{"formula": "Ba2AlF7", "sg": "C2/c", "xc": "DFT-r2SCAN", "electron density-of-states effective mass [m0]": 0.54, "effective conduction band density of states (300 K) [per cm³]": 9.8e+18, "energy separation to the next conduction band [eV]": 0.99, "hole effective mass [m0]": 20, "valence-band density-of-states effective mass [m0]": 16, "NV (300 K) [per cm³]": 1.6e+21}
{"formula": "C12H14O2S", "sg": "P-1", "xc": "r2SCAN+rVV10", "electron density-of-states effective mass [m0]": 6.2, "effective conduction band density of states (300 K) [per cm³]": 3.9e+20, "energy separation to the next conduction band [eV]": 0.16, "hole effective mass [m0]": 6.2, "valence-band density-of-states effective mass [m0]": 7.2, "NV (300 K) [per cm³]": 4.8e+20}
{"formula": "K2PuO4", "sg": "I4/mmm", "xc": "DFT-r2SCAN", "electron density-of-states effective mass [m0]": 9.4, "effective conduction band density of states (300 K) [per cm³]": 7.2e+20, "energy distance to the next-lowest conduction band with the same spin orientation [eV]": 0.00, "hole effective mass [m0]": 11, "valence-band density-of-states effective mass [m0]": 13, "NV (300 K) [per cm³]": 1.1e+21}
{"formula": "NaSrYH6", "sg": "P3", "xc": "DFT-r2SCAN", "electron density-of-states effective mass [m0]": 1.6, "effective conduction band density of states (300 K) [per cm³]": 5.1e+19, "energy separation to the next conduction band [eV]": 0.81, "hole effective mass [m0]": 2.0, "valence-band density-of-states effective mass [m0]": 4.3, "NV (300 K) [per cm³]": 2.2e+20}
{"formula": "ordered Rb1.5Li1.5Sb", "sg": "R-3m", "xc": "r2SCAN+rVV10", "electron density-of-states effective mass [m0]": 0.21, "effective conduction band density of states (300 K) [per cm³]": 2.4e+18, "energy separation to the next conduction band [eV]": 0.64, "hole effective mass [m0]": 2.5, "valence-band density-of-states effective mass [m0]": 9.7, "NV (300 K) [per cm³]": 7.6e+20}
{"formula": "Li2Tl2PuSe4", "sg": "C2/m", "xc": "r2SCAN+rVV10", "electron density-of-states effective mass [m0]": 6.1, "effective conduction band density of states (300 K) [per cm³]": 3.8e+20, "energy distance to the next-lowest conduction band with the same spin orientation [eV]": 0.08, "hole effective mass [m0]": 0.97, "valence-band density-of-states effective mass [m0]": 1.2, "NV (300 K) [per cm³]": 3.3e+19}
{"formula": "CuC10N3H9Cl2", "sg": "C2", "xc": "r2SCAN+rVV10", "electron density-of-states effective mass [m0]": 6.0, "effective conduction band density of states (300 K) [per cm³]": 3.6e+20, "energy distance to the next-lowest conduction band with the same spin orientation [eV]": 1.97, "spin splitting between the conduction band edges [eV]": 2.01, "hole effective mass [m0]": 6.1, "valence-band density-of-states effective mass [m0]": 9.6}
{"formula": "CsScSiS4", "sg": "P2_1/m", "xc": "r2SCAN+rVV10", "electron density-of-states effective mass [m0]": 2.1, "effective conduction band density of states (300 K) [per cm³]": 7.6e+19, "energy separation to the next conduction band [eV]": 0.26, "hole effective mass [m0]": 1.3, "valence-band density-of-states effective mass [m0]": 5.5, "NV (300 K) [per cm³]": 3.2e+20}
{"formula": "Ba2NiTe3O12", "sg": "R-3m", "xc": "r2SCAN+U", "electron density-of-states effective mass [m0]": 0.42, "effective conduction band density of states (300 K) [per cm³]": 6.7e+18, "energy distance to the next-lowest conduction band with the same spin orientation [eV]": 1.06, "hole effective mass [m0]": 3.4, "valence-band density-of-states effective mass [m0]": 3.4, "NV (300 K) [per cm³]": 1.6e+20}
{"formula": "huntite-type GdAl3(BO3)4", "xc": "DFT-r2SCAN", "electron density-of-states effective mass [m0]": 27, "effective conduction band density of states (300 K) [per cm³]": 3.5e+21, "energy distance to the next-lowest conduction band with the same spin orientation [eV]": 0.00, "spin splitting between the conduction band edges [eV]": 1.46, "hole effective mass [m0]": 25, "valence-band density-of-states effective mass [m0]": 20}
{"formula": "MgMnV2O6", "sg": "Cm", "xc": "r2SCAN+U", "electron density-of-states effective mass [m0]": 18, "effective conduction band density of states (300 K) [per cm³]": 1.9e+21, "energy distance to the next-lowest conduction band with the same spin orientation [eV]": 0.05, "hole effective mass [m0]": 18, "valence-band density-of-states effective mass [m0]": 12, "NV (300 K) [per cm³]": 1e+21}
{"formula": "CeYPdSe3", "sg": "Cmcm", "xc": "DFT-r2SCAN", "electron density-of-states effective mass [m0]": 3.0, "effective conduction band density of states (300 K) [per cm³]": 1.3e+20, "energy distance to the next-lowest conduction band with the same spin orientation [eV]": 0.08, "hole effective mass [m0]": 0.69, "valence-band density-of-states effective mass [m0]": 0.82, "NV (300 K) [per cm³]": 1.9e+19}
{"formula": "Rb3TiCl6", "sg": "P-1", "xc": "r2SCAN+U+rVV10", "electron density-of-states effective mass [m0]": 7.5, "effective conduction band density of states (300 K) [per cm³]": 5.2e+20, "energy distance to the next-lowest conduction band with the same spin orientation [eV]": 0.00, "spin splitting between the conduction band edges [eV]": 0.60, "hole effective mass [m0]": 13, "valence-band density-of-states effective mass [m0]": 8.8}
{"formula": "YMoB4", "sg": "Pbam", "xc": "DFT-r2SCAN", "electron density-of-states effective mass [m0]": 1.7, "effective conduction band density of states (300 K) [per cm³]": 5.6e+19, "energy separation to the next conduction band [eV]": 0.02, "hole effective mass [m0]": 0.48, "valence-band density-of-states effective mass [m0]": 1.4, "NV (300 K) [per cm³]": 4.1e+19}
{"formula": "C7H5CdN3S2", "sg": "P2_1/c", "xc": "r2SCAN+rVV10", "electron density-of-states effective mass [m0]": 16, "effective conduction band density of states (300 K) [per cm³]": 1.7e+21, "energy separation to the next conduction band [eV]": 0.00, "hole effective mass [m0]": 7.8, "valence-band density-of-states effective mass [m0]": 9.5, "NV (300 K) [per cm³]": 7.4e+20}
{"formula": "C13H12ClNO2", "sg": "P-1", "xc": "r2SCAN+rVV10", "electron density-of-states effective mass [m0]": 6.3, "effective conduction band density of states (300 K) [per cm³]": 4e+20, "energy separation to the next conduction band [eV]": 0.00, "hole effective mass [m0]": 29, "valence-band density-of-states effective mass [m0]": 13, "NV (300 K) [per cm³]": 1.2e+21}
{"formula": "Sr2InRuO6", "sg": "Fm-3m", "xc": "DFT-r2SCAN", "electron density-of-states effective mass [m0]": 3.2, "effective conduction band density of states (300 K) [per cm³]": 1.4e+20, "energy distance to the next-lowest conduction band with the same spin orientation [eV]": 0.25, "hole effective mass [m0]": 2.0, "valence-band density-of-states effective mass [m0]": 3.1, "NV (300 K) [per cm³]": 1.4e+20}
{"formula": "Na3ZnB5O10", "sg": "P2_1/c", "xc": "DFT-r2SCAN", "electron density-of-states effective mass [m0]": 0.56, "effective conduction band density of states (300 K) [per cm³]": 1.1e+19, "energy separation to the next conduction band [eV]": 0.24, "hole effective mass [m0]": 8.6, "valence-band density-of-states effective mass [m0]": 10, "NV (300 K) [per cm³]": 8.1e+20}
{"formula": "Na6RhF12", "sg": "P-1", "xc": "DFT-r2SCAN", "electron density-of-states effective mass [m0]": 14, "effective conduction band density of states (300 K) [per cm³]": 1.3e+21, "energy distance to the next-lowest conduction band with the same spin orientation [eV]": 0.00, "spin splitting between the conduction band edges [eV]": 2.36, "hole effective mass [m0]": 13, "valence-band density-of-states effective mass [m0]": 11}
{"formula": "BaSrSn", "sg": "F-43m", "xc": "DFT-r2SCAN", "electron density-of-states effective mass [m0]": 2.3, "effective conduction band density of states (300 K) [per cm³]": 8.5e+19, "energy separation to the next conduction band [eV]": 1.02, "hole effective mass [m0]": 1.5, "valence-band density-of-states effective mass [m0]": 5.1, "NV (300 K) [per cm³]": 2.9e+20}
{"formula": "C14H16O3", "sg": "P2_1/m", "xc": "r2SCAN+rVV10", "electron density-of-states effective mass [m0]": 7.7, "effective conduction band density of states (300 K) [per cm³]": 5.4e+20, "energy separation to the next conduction band [eV]": 0.09, "hole effective mass [m0]": 9.5, "valence-band density-of-states effective mass [m0]": 7.3, "NV (300 K) [per cm³]": 5e+20}
{"formula": "K3Sr2PuO6", "sg": "C2/m", "xc": "DFT-r2SCAN", "electron density-of-states effective mass [m0]": 30, "effective conduction band density of states (300 K) [per cm³]": 4e+21, "energy distance to the next-lowest conduction band with the same spin orientation [eV]": 0.39, "hole effective mass [m0]": 14, "valence-band density-of-states effective mass [m0]": 15, "NV (300 K) [per cm³]": 1.5e+21}
{"formula": "IrAsBr2", "sg": "P3m1", "xc": "r2SCAN+rVV10", "electron density-of-states effective mass [m0]": 0.77, "effective conduction band density of states (300 K) [per cm³]": 1.7e+19, "energy separation to the next conduction band [eV]": 1.35, "hole effective mass [m0]": 1.6, "valence-band density-of-states effective mass [m0]": 6.6, "NV (300 K) [per cm³]": 4.3e+20}
{"formula": "double perovskite Y2NiMnO6", "xc": "r2SCAN+U", "electron density-of-states effective mass [m0]": 2.7, "effective conduction band density of states (300 K) [per cm³]": 1.1e+20, "energy distance to the next-lowest conduction band with the same spin orientation [eV]": 0.00, "spin splitting between the conduction band edges [eV]": 0.82, "hole effective mass [m0]": 2.1, "valence-band density-of-states effective mass [m0]": 1.8}